DFT results

crystal, functional, remark, reaction energy (electronic) [eV], reaction free energy at 200 °C with each gas at 1 bar [eV], reaction free energy at 300 °C with each gas at 1 bar [eV], reaction free energy at 400 °C with each gas at 1 bar [eV]
the reaction W(CH3)6(g) + (CH3)2NNH2(g) → W(s) + CH3NCH2(g) + HCN(g) + 5 CH4(g), RPBE//rev-vdW-DF2, "this method missed its lab check, putting depositions too far uphill", -5.20, -8.70, -9.37, -10.03